When cubic Co2GeS4 (Fd-3m) is calculated with DFT-r2SCAN, the hydrostatic bulk modulus is 99.8 GPa. We ran DFT-r2SCAN on trigonal Cs3EuSb2O6 (P-3m1) and found that its electron effective mass is 5.70 electron masses.